First-principles data

Formula & System & Theory & Shortest bond from adsorbate F to surface Mg [Å] \\
\hline
F2 adsorbed on bare MgO(100) & coverage 0.71 per nm², reacted: split into 2 × F (on Mg), 1 F-F bond opened & r2SCAN+rVV10 & 1.97 \\